formula; space group; system; theory; remark; result
monoclinic HfO2; P21/c; N on O's site next to N on O's site, charge +3, spin 1/2, on the O site with 3 Hf at a mean 2.08 Å and the O site with 3 Hf at a mean 2.08 Å, about C1 symmetry, nucleus: O with 4 Hf at 2.11 to 2.29 Å, 2.81 Å from the atom with the most spin; HSE06 hybrid DFT; -; "isotropic ¹⁷O hyperfine coupling a -3.39 MHz; axial ¹⁷O hyperfine coupling b (A∥ = a + 2b) -2.46 MHz; quadrupole coupling eQVzz/h of ¹⁷O 0.95 MHz; field-gradient asymmetry η 0.08; net spin on the atom (in its Voronoi cell) 0.016 electrons; net p spin on the atom (in its PAW sphere) 0.010 electrons"
boron replacing one aluminum atom in the outermost layer of the (110) surface of RhAl terminated by aluminum and rhodium; -; -; BEEF-vdW on rescaled rev-vdW-DF2 geometries; the same calculation in rev-vdW-DF2 missed its lab check on pure metals; "substitution energy (B taken from gaseous BH3 minus 3/2 H2, Al returned to solid Al) 1.69 eV; segregation energy (from the like site 4.3 Å deep, negative if this site is favored) -0.31 eV"
O atom occupying the B lattice site of a freestanding h-BN single layer; -; -; r2SCAN+rVV10; "the same atoms are lower as another defect; the conduction band edge is a weakly bound state; such values missed their lab check"; "transition level below conduction band (+1/0) 5.45 eV; transition level below conduction band (0/-1) 2.15 eV"
one Ga atom filling a single Sc vacancy 0.2 Å beneath the Al/Sc-terminated (111) facet of Al3Sc; -; -; r2SCAN+rVV10 on rescaled rev-vdW-DF2 geometries; the same calculation in rev-vdW-DF2 missed its lab check on pure metals; "substitution energy (Ga taken from gaseous GaH3 minus 3/2 H2, Sc returned to solid Sc) 0.35 eV; segregation energy (from the like site 4.9 Å deep, negative if this site is favored) -1.16 eV"
gas-phase reaction TiMe(OMe)3 → Ti(OMe)3 + Me; -; -; ωB97M(2)//PBE0-D3(BJ); -; bond dissociation enthalpy at 298 K 241.9 kJ/mol
gaseous Ti(OtBu)3; -; name: tris(tert-butoxo)titanium; PBE0-D3(BJ)//ωB97X-D3(BJ); not checked against measurements; "vertical ionization energy 6.51 eV; adiabatic ionization energy 6.19 eV; vertical electron affinity -0.10 eV; adiabatic electron affinity 0.00 eV; anion vertical detachment energy 0.11 eV"
4L WSe2 (AbA BaB AbA BaB); -; stacking sequence read from the bottom up, capital letters denote anions; rev-vdW-DF2 with spin-orbit coupling; not checked against measurements; "valence band maximum relative to the vacuum above (at Γ) -5.054 eV; share of the valence band maximum on layer 1 from the bottom 10 %; share of the valence band maximum on layer 2 from the bottom 40 %; share of the valence band maximum on layer 3 from the bottom 40 %; share of the valence band maximum on layer 4 from the bottom 10 %; conduction band minimum relative to the vacuum above (at 0.53 of the way from Γ to K) -4.067 eV"
gaseous MoSF3; -; name: trifluorosulfidomolybdenum; ωB97M-V//ωB97X-D3(BJ); -; "Mo 4d share of the extra electron's orbital in the relaxed anion 60 %; S 3p share of the extra electron's orbital in the relaxed anion 21 %; F 2p share of the extra electron's orbital in the relaxed anion 13 %; share of the extra electron's orbital in the relaxed anion that lies outside the free atoms' occupied shells 4 %; root-mean-square radius of the extra electron's orbital in the relaxed anion 1.6 Å"
single Cu adatom on W(110) with 0.25 ML Ta substituted into the top layer; -; -; RPBE; "the same calculation in r2SCAN+rVV10 missed its lab check on metal adatoms; the added element's arrangement is assumed"; adsorption energy from the free atom (negative if bound) -3.139 eV
TiHF → TiH + F (gas phase); -; -; CCSD(T)//ωB97X-D3(BJ); not checked against measurements; bond dissociation energy at 0 K 6.48 eV
amorphous In-Ga-Zn oxide (In:Ga:Zn = 5:1:3); -; "Ga atom (bonded to 4 O; 3.57 Å from the defect) at an O vacancy holding one H (charge -1; as H on metal; the missing O was bonded to 2 In, 1 Ga and 1 Zn; nearest metals In at 1.8 Å, In at 1.9 Å, In at 2.7 Å, In at 3.3 Å and Ga at 3.6 Å)"; LAK on r2SCAN geometries; "such values missed their lab check; a learned potential made the glass; it may ionize in a larger cell; metals trap two of the electrons, and in HSE06 such forms are almost never as stable as charge +1"; quadrupole coupling C_Q of ⁷¹Ga 14.0 MHz
protonolysis reaction SiH(CH3)3(g) + N2H4(g) → SiH(CH3)2(NHNH2)(g) + CH4(g); -; -; PW6B95-D3(BJ)//ωB97X-D3(BJ); the same calculation in ωB97M-V missed its lab check on activation energies; activation enthalpy at 298 K (from separated reactants, singlet path) 192.7 kJ/mol
wurtzite-structured AlN(0001) thin film with hafnium (0001) top and bottom electrodes shorted together; -; 8 cation planes thick, hcp Hf strained to fit the film, single domain, at the interface that the polarization points away from; r2SCAN+rVV10; "not checked against measurements; an interface reacted"; "distance from the film's outermost cations to the electrode's first plane 2.22 Å; buckling of the electrode's first plane 0.00 Å; Bader charge of the nearer half of the electrode 27.17 e/nm²; mean Bader charge of the film's outermost N -1.85 e; greatest height of the film's N beyond its outermost cations 3.55 Å"
amorphous SiO2 with 4.1×10¹⁴ OH/cm²; -; "reaction [CO2]H* + RuO4 → [CO2]ORuO2(OH)* at a full inhibitor layer of HCOOH (bound by HCOOH + OH* → CHO2* + H2O; 4.1 per nm²), 1.45 nm² supercell"; HSE06-D3(BJ)//r2SCAN+rVV10; "not checked against measurements; one patch of a glass that a learned potential made; the slab has a lower form"; reaction energy (from the separated reactants to the adsorbed products) -3.20 eV
amorphous In-Ga-Zn oxide (In:Ga:Zn = 2:2:1); -; "O atom (bonded to 2 In and 1 Ga; 3.97 Å from the defect) at interstitial H (charge +1; as a hydroxyl; nearest metals Ga at 2.4 Å, In at 2.5 Å, Zn at 2.8 Å, Ga at 2.9 Å and In at 3.4 Å)"; HSE06 on r2SCAN geometries; "such values missed their lab check; a learned potential made the glass"; quadrupole coupling C_Q of ¹⁷O 6.20 MHz
gas-phase dissociation Si(OEt)4 → Si(OEt)3 + OEt; -; -; PBE0-D3(BJ)//ωB97X-D3(BJ); "not checked against measurements; a structure keeps a stray imaginary mode"; bond dissociation energy at 0 K 5.01 eV
Nb2AlC MAX phase; P63/mmc; J ⟂ [-12-10] within the (10-11) surface plane, single crystal, Fuchs-Sondheimer-type diffuse surfaces with p = 0; r2SCAN + a Boltzmann size-effect model; "not checked against measurements; its bulk resistivity comes from a calculation that missed its lab check"; "thin-film resistivity at 295 K (5 nm thick) 102 μΩ cm; thin-film resistivity at 295 K (10 nm thick) 80.7 μΩ cm; thin-film resistivity at 295 K (20 nm thick) 68.8 μΩ cm"
calcium fluoride; Fm-3m; O-for-F substitution, most stable geometry for each charge state; HSE06 hybrid DFT; not checked against measurements; "transition level above valence band (0/-1) 4.19 eV; pressure coefficient of the transition level's height above the valence band (0/-1) 23 meV/GPa; pressure coefficient of the transition level's depth below the conduction band (0/-1) 53 meV/GPa"
the reaction Rh(CH2CHCH2)(CO)* → Rh(CH2CHCH2)* + CO* on Rh(111); -; -; harmonic transition-state theory on rev-vdW-DF2; "this method missed its lab check on barriers; an earlier saddle may be higher"; "log10 of the forward rate constant in s⁻¹ (200 °C) 10.6; log10 of the forward rate constant in s⁻¹ (300 °C) 11.0; log10 of the forward rate constant in s⁻¹ (400 °C) 11.2; log10 of the backward rate constant in s⁻¹ (300 °C, per site at unit coverages) 11.4"
amorphous Al2O3 with 7.2 OH per nm²; -; "reaction APTES → C9H22NO3Si* + H* (by N-H scission; APTES = (3-aminopropyl)triethoxysilane), 1.11 nm² cell, gas at 10 Pa"; transition-state theory on rev-vdW-DF2//r2SCAN+rVV10; "this method missed its lab check on sticking probabilities; crowded by its periodic images; one patch of a glass that a learned potential made; the product can fall back, so it assumes a further step that takes 1 s; the slab has a lower form; with estimated vibrations"; "log10 of the net rate per site in s⁻¹, ignoring competing reactions (150 °C) -14.3; log10 of the net rate per site in s⁻¹, ignoring competing reactions (250 °C) -11.8; log10 of the net rate per site in s⁻¹, ignoring competing reactions (350 °C) -11.5; log10 of the net rate per site in s⁻¹, ignoring competing reactions (450 °C) -12.4"
4H-silicon carbide; -; In-for-C substitution, 4H, C(h) site, charge state +2, 3 unpaired electrons, free-carrier scattering neglected, directionally averaged; HSE06 (partly with r2SCAN force constants) + T-matrix and Boltzmann transport; "the same calculation in r2SCAN missed its lab check on dopants that give free carriers; the defect's scattering is probably a little low; leaves out scattering by the defect's spin or reorientation; rough, as it's largely extrapolated to long waves; from a small supercell, whose images affect the defect strongly"; lattice thermal conductivity at 300 K (1e21 defects/cm³) 42.3 W/(m K)
an isolated pair of neutral F and Mo atoms; -; lowest electronic state found, the interaction energy over the bare nuclei's repulsion; scalar-relativistic r2SCAN; not checked against measurements; "screening function (0.5 Å apart) 0.0705; screening function (0.6 Å apart) 0.0469; screening function (0.7 Å apart) 0.0302; screening function (0.8 Å apart) 0.0195; screening function (0.9 Å apart) 0.0128; screening function (1 Å apart) 0.00846"
aqueous-phase reaction in which H2O2 oxidizes the Ge-H bond of a Ge(SiH3)(OH)2-H cluster used to model SiGe; -; microsolvated by 3 additional waters, 1 mol/L etchant, concerted oxidation; LC-ωPBE-D3(BJ)/SMD//B3LYP-D4; this method missed its lab check; "Gibbs energy of the reactant complex relative to the separated reactants (25 °C) 22.1 kJ/mol; Gibbs energy of the transition state relative to the separated reactants (Ge-O forms, H-O forms, Ge-H breaks, O-O breaks and 4 H transfers, 25 °C) 188.4 kJ/mol; Gibbs energy of the product complex relative to the separated reactants (25 °C) -362.6 kJ/mol"
tetragonal polymorph of ZrO2 (P42/nmc) with 6.25% of its cation sites taken by Sc and 3.12% by Mo; -; stress-free, Zr29Sc2MoO64 SQS supercell, one configuration; HSE06 hybrid DFT; not checked against measurements; "shortest edge of the pseudocubic cell 5.075 Å; middle edge of the pseudocubic cell 5.076 Å; longest edge of the pseudocubic cell 5.195 Å"